According to rev-vdW-DF2, Ta(CO)4 adspecies on the Al termination of Al3Ta(110) has a longest C–O bond in the adsorbed species of 1.33 Å.
At the rev-vdW-DF2 level, Ru(cyclo-CCHCHCHCH)(C2H5)(CO)2(ads) on Ru(0001) (remark: a ligand is bound by another atom than usual) shows a longest C–O bond in the adsorbed species of 1.24 Å and a r(Ru–O) within the adsorbate of 2.33 Å.
At the rev-vdW-DF2 level, Ti(CH3CH(CH3)O)3(CH3C(CH3)O) adsorbed on N/Ti-terminated TiN(100) shows a longest C–O bond in the adsorbed species of 1.43 Å and a r(Ti–C) within the adsorbate of 2.41 Å.
At the rev-vdW-DF2 level, Ir(cyclo[CCHCHCHCH])(CO)2 adsorbed on Si-terminated IrSi(011) (axes b < a < c) shows a longest C–O bond in the adsorbed species of 1.19 Å.
At the rev-vdW-DF2 level, Al(CH3CH(CH2)CH3)(acac) adsorbed on Al-terminated θ-CuAl2(001) (acac: acetylacetonate) shows a longest C–O bond in the adsorbed species of 1.50 Å.